First-principles data

FeAl3Si2 (Pbcn), Ge substituting for Si, 1 in 8; PBEsol; substitution energy: 0.25 eV
orthorhombic strontium manganese platinum silicide Sr2MnPt3Si4 (No. 21), Co_Pt (4-fold site), 1 in every 9 substituted; r2SCAN (remark: doubtful); lattice constant a: 6.012 Å; unit-cell parameter b: 6.010 Å; unit-cell parameter c: 10.14 Å; mean dopant-site bond length (CN = 4): 2.429 Å; lattice volume change on a per-atom basis: -0.629 %
NbIr2Cu, (100) film, about 8 Å thick ({110} on the underlying tetragonal axes); TM; work function Φ: 4.65 eV
orthorhombic lanthanum silver silicide La2AgSi3 (No. 69); r2SCAN; lattice constant a: 8.412 Å; unit-cell parameter b: 8.899 Å; unit-cell parameter c: 14.52 Å
tetragonal intermetallic TiRh5Zn2 (No. 139), v_Rh (q = 0) (next to 8 Rh and 4 Ti), 32-site supercell, all Δμ = 0 relative to the elemental phases; PBEsol; defect formation energy: 3.03 eV
Y2PTe (R-3m), (11-20) surface, 8.1 Å film; PBEsol; work function Φ: 3.39 eV
Pb2CdSTe2 (P-3m1), (11-20) surface, 13.0 Å film; HSE06 (remark: doubtful: the cells may differ in a second way, such as a distortion that only some of them made, so their differences needn't come from the stated change); theoretical E_gap: 1.43 eV
KLi6IrO6 (R-3m), neutral O vacancy, 28-atom cell; optB88-vdW; D(E) averaged from about 0.4 eV below to about 0.4 eV above EF: 0.330 states/eV per atom; spin polarisation near the Fermi level: -72.35 %; net spin magnetic moment per cell: 4.001 Bohr magnetons; maximum local spin moment: 1.350 Bohr magnetons
Zn2In3, (100) film, about 11 Å thick, with Al for the outermost In; EV93; work function Φ: 3.87 eV
Zr2Co2Al (P4/mbm), (100) surface, 3.4 Å film; SOGGA; D(E) averaged from about 0.2 eV below to about 0.2 eV above EF: 0.643 states/eV per atom
tetragonal zirconium iron silicide ZrFe4Si2 (No. 136); rMS-RPBEl (remark: doubtful: it includes the strain energy of another functional's geometry); E_form: -0.43 eV/atom
(11-20) trigonal intermetallic VWAl surface (No. 156), thickness t = 10.8 Å; r2SCAN; D(E) averaged from about 0.2 eV below to about 0.2 eV above EF: 0.759 states/eV per atom
LaSb2 (P4/nmm), (100) surface, 9.0 Å film; PET-MAD-S 1.6 (machine-learned potential); surface energy: 0.70 J/m²
Mg2YBiO6 (R3), neutral Y vacancy, 40-atom cell, from the pure elements; LDA (remark: doubtful: it includes the strain energy of another functional's geometry); defect formation energy: 14.57 eV
tetragonal intermetallic HfZrAuAg (No. 99), v_Hf (q = 0), 32-site supercell, all Δμ = 0 relative to the elemental phases; SevenNet-0 (machine-learned potential); defect formation energy: 2.42 eV
monoclinic indium gallium antimonide InGa3Sb4 (No. 6), Si_Ga (site 2 of 3), 1 in every 12 substituted; HSE06 (remark: doubtful); substitution energy: 1.76 eV
tetragonal intermetallic Ta4NbW (No. 123); HISS+SOC; D(E) averaged from about 0.2 eV below to about 0.2 eV above EF: 0.875 states/eV per atom
magnesium zirconium nitride MgZrN2, (001) film, film thickness ca. 11 Å, Miller–Bravais indices {11-20} in the hexagonal parent, Cd substitution at the outermost Mg positions; rev-vdW-DF2; conduction band minimum below the vacuum level: 2.93 eV
tetragonal barium iridium oxide Ba2IrO4 (No. 123), v_Ba (q = 0), 28-atom supercell; LDA (remark: not the ground state); net spin magnetic moment per cell: 9.97 Bohr magnetons; maximum local spin moment: 1.238 Bohr magnetons
rhombohedral intermetallic CuGaSn (No. 166); r2SCAN+rVV10; D(E) averaged from about 0.2 eV below to about 0.2 eV above EF: 0.337 states/eV per atom
trigonal lanthanum indium oxide La9In3O2 (No. 164), In_i (q = 0), 28-site supercell, all Δμ = 0 relative to the elemental phases; r2SCAN+rVV10; defect formation energy: 1.63 eV
MgLaRu2Ge2 (P4mm), neutral Ge-on-Ru antisite, 24-atom cell, from the pure elements; MS1 (remark: doubtful: it includes the strain energy of another functional's geometry); defect formation energy: 2.00 eV
monoclinic In3Ga3As4Sb2 (No. 6), Ga_Sb (q = 0) (next to 1 Ga and 3 In), 24-site supercell, all Δμ = 0 relative to the elemental phases; r2SCAN+D4 (remark: doubtful: it includes the strain energy of another functional's geometry); defect formation energy: 1.06 eV
monoclinic potassium indium phosphide KInP (No. 12), v_In (q = 0), 36-site supercell, all Δμ = 0 relative to the elemental phases; AM05 (remark: doubtful: it includes the strain energy of another functional's geometry); defect formation energy: 2.50 eV